Computed values

Q: What does r2SCAN+rVV10 give for a C atom (bonded to 3 H and N; C-N 1.47 Å; one of 3 alike) of intact adsorbed SiH2(NMe2)2 on Ru(0001), with a quarter layer of O in hcp hollows (2×2) (coverage 0.99 per nm²) (remark: at best metastable, as a reacted form is lower; a bond of the surface opens)?
A: The d_min(C–H) is 1.09 angstrom, the longest C–H bond is 1.10 angstrom and the height above the topmost non-hydrogen atom of the adsorbate-free surface is 1.8 angstrom.

Task: estimate the r2SCAN+rVV10 result for a C atom (bonded to 3 H and N; one of 10 alike) of intact adsorbed Ta(NMe2)5 on Si(100)-(2×1), with one F on each dimer atom (coverage 0.85 per nm²) (remark: at best metastable, as a reacted form is lower).
Answer: d_min(C–H) 1.09 angstrom, longest C–H bond 1.10 angstrom, length of the C–N bond 1.44 angstrom and height above the topmost non-hydrogen atom of the adsorbate-free surface 1.2 angstrom

Q: What does r2SCAN+rVV10 give for a C atom (bonded to 3 H and Al; one of 2 alike) of intact adsorbed AlHMe2 on bare TiN(100) (coverage 0.86 per nm²)?
A: The d_min(C–H) is 1.09 angstrom, the longest C–H bond is 1.10 angstrom, the length of the C–Al bond is 1.98 angstrom and the height above the topmost non-hydrogen atom of the adsorbate-free surface is 2.7 angstrom.

Q: What does r2SCAN+rVV10 give for a C atom (in C2H5; bonded to 3 H and C, and to Ta of the surface) of reacted GaEt3 (split into C2H5Ga (on Ta), C2H5 (on Ta), C2H4 (on Ta) and H (on Ta)) on clean Ta(110) surface (areal coverage of 0.81 per square nanometer) (remark: other products may be lower)?
A: The d_min(C–H) is 1.09 angstrom, the longest C–H bond is 1.15 angstrom, the bond distance R(C–C) is 1.53 angstrom, the bond length between adsorbate C and surface Ta is 2.58 angstrom and the height above the topmost non-hydrogen atom of the adsorbate-free surface is 2.7 angstrom.

Q: What does r2SCAN+rVV10 give for a C atom (in C8H24N4Ta; bonded to 3 H and N; C-N 1.45 Å; one of 2 alike) of the adsorbed product of the step Ta(NMe2)5 → Ta(NMe2)4* + NMe2* on bare TiO2 anatase (101) surface (areal coverage of 0.86 per square nanometer) (remark: the product may have lower forms)?
A: The d_min(C–H) is 1.08 angstrom, the longest C–H bond is 1.10 angstrom and the height above the topmost non-hydrogen atom of the adsorbate-free surface is 4.2 angstrom.

Q: What does r2SCAN+rVV10 give for a C atom (bonded to 3 H and N; one of 8 alike) of intact adsorbed Sn(NMe2)4 on fluorinated m-HfO2(-111) slab with 18.3 F atoms per nm² of surface (areal coverage of 0.76 per square nanometer) (remark: the surface is metastable, as it has a lower form; a bond of the surface opens)?
A: The d_min(C–H) is 1.09 angstrom, the longest C–H bond is 1.10 angstrom, the length of the C–N bond is 1.49 angstrom and the height above the topmost non-hydrogen atom of the adsorbate-free surface is 1.9 angstrom.

Task: estimate the r2SCAN+rVV10 result for a C atom (in C12H30MoN4; bonded to 3 H and N; one of 4 alike) of reacted Mo(NtBu)2(NMe2)2 (split into C10H24MoN3 (on W) and C2H6N (on W)) on clean W(110) surface (areal coverage of 0.67 per square nanometer) (remark: other products may be lower).
Answer: d_min(C–H) 1.09 angstrom, longest C–H bond 1.11 angstrom, length of the C–N bond 1.46 angstrom and height above the topmost non-hydrogen atom of the adsorbate-free surface 2.9 angstrom

Q: What does r2SCAN+rVV10 give for a C atom (in C2H6Al; bonded to 3 H and Al; C-Al 1.98 Å) of the adsorbed product of the step AlMe3 → AlMe2* + Me* on pristine InAs(110) (areal coverage of 0.64 per square nanometer) (remark: the product may have lower forms)?
A: The d_min(C–H) is 1.09 angstrom, the longest C–H bond is 1.10 angstrom and the height above the topmost non-hydrogen atom of the adsorbate-free surface is 1.4 angstrom.

Q: What does r2SCAN+rVV10 give for a C atom (in C6H18N3Sn; bonded to 3 H and N; C-N 1.48 Å; one of 2 alike) of reacted Sn(NMe2)4 (split into C6H18N3Sn (on In) and C2H6N (on P)) on pristine InP(110) (areal coverage of 0.68 per square nanometer) (remark: other products may be lower)?
A: The d_min(C–H) is 1.09 angstrom, the longest C–H bond is 1.10 angstrom and the height above the topmost non-hydrogen atom of the adsorbate-free surface is 2.7 angstrom.

Q: What does r2SCAN+rVV10 give for a C atom (bonded to 3 H and C; one of 3 alike) of intact adsorbed GaEt3 on clean (100) surface of germanium with p(2×2) ordering of buckled dimers (areal coverage of 0.78 per square nanometer) (remark: at best metastable, as a reacted form is lower)?
A: The d_min(C–H) is 1.09 angstrom, the longest C–H bond is 1.10 angstrom, the bond distance R(C–C) is 1.53 angstrom and the height above the topmost non-hydrogen atom of the adsorbate-free surface is 1.9 angstrom.

Task: estimate the r2SCAN+rVV10 result for a C atom (in C2H6N; bonded to 3 H and N; one of 4 alike) of the adsorbed product of the step Ti(NMe2)3* → Ti(NMe2)2* + NMe2* (earlier: Ti(NMe2)4 dissociates at its bond to NMe2) on bare Ir(111) (coverage 0.98 per nm²) (remark: the product may have lower forms).
Answer: d_min(C–H) 1.10 angstrom, longest C–H bond 1.11 angstrom, length of the C–N bond 1.44 angstrom and height above the topmost non-hydrogen atom of the adsorbate-free surface 2.8 angstrom

Q: What does r2SCAN+rVV10 give for a C atom (in C6H18AlN3; bonded to 3 H and N; C-N 1.46 Å; one of 4 alike) of reacted Al(NMe2)3 (inserted into a surface Ge-Si bond) on hydrogen-passivated Si0.5Ge0.5(100)-2×1 surface (one H on each dimer atom) (areal coverage of 0.82 per square nanometer) (remark: one random arrangement of the alloy; other products may be lower)?
A: The d_min(C–H) is 1.09 angstrom, the longest C–H bond is 1.10 angstrom and the height above the topmost non-hydrogen atom of the adsorbate-free surface is 3.2 angstrom.